{"compound": "cubic BN (F-43m) with C on 1.56% of the B sites (1.3×10²¹ cm⁻³)", "system": "periodic array of neutral dopants, at the undoped r2SCAN lattice, site symmetry 3m, no spin-orbit coupling", "method": "r²SCAN", "remark": "not checked against measurements", "computed mean position of the majority-spin C p level in the band gap with respect to the valence band top [eV]": 3.38, "computed bottom of the majority-spin carbon p level in the gap above the valence band edge [eV]": 3.18, "computed upper band edge of the in-gap C p level (majority spin) above the VB edge [eV]": 3.46, "occupation of the in-gap majority-spin C p state [%]": 100, "C projection of the majority-spin C p-like in-gap band [%]": 45}